Calculated properties

LaCuSb2 (No. 129), (102)-oriented surface | r2SCAN | surface energy γ 0.73 J/m²